Computed values

PET-OMat-S+D3(BJ) (machine-learned potential) predicts that SnPt2S6 (P-3m1) (-1% biaxial strain in the (0001) plane) has an atomic volume of 18.9 A^3/atom. PET-OMAD-S (machine-learned potential) gives In2PAs (P-4m2) ((001) in-plane biaxial strain of +2%, no out-of-plane cell relaxation) an E_strained − E_unstrained of 8.151 meV/atom and an average in-plane stress (tensile positive) of 2.354 GPa. rev-vdW-DF2 predicts that PbCl2-type stannous chloride has a harmonic mean of the directional hole effective masses of 1.406 m_e. DFT (PBE) gives Pb5SnS4Se2 (C2/m) (-1.5% strain applied along the [010] axis) an atomic volume of 27.6 A^3/atom. DFT (PBE) predicts that Ga3Al3As2PSb3 (P31c) has an atomic volume of 26.1 A^3/atom. PBE+U gives Mg2CrP2O9 (Iba2) a formation energy from the elements of -2.73 eV/atom. DFT (PBE) predicts that Sc2Al3BN6 (P3m1) (on the lattice of Ga2Al3BN6) has a theoretical band-gap energy of 2.12 eV. HSE06@PBE gives a sheet of HfSSe a theoretical smallest direct gap of 2.575 eV.